pyrrole adsorbed on amorphous SiO2 with 2.1 OSiMe3 and 2.1 OH per nm², coverage 0.69 per nm², intact
functional: r²SCAN+rVV10
remark: distant slab atoms move, so it may depend on the cell's size; one small patch, and a learned potential made the glass; the surface is metastable, as it has a lower form
shortest hydrogen bond (N-H···O, from the adsorbate's H to the acceptor): 1.97 Å
largest change in N-H bond length on adsorption: 0.010 Å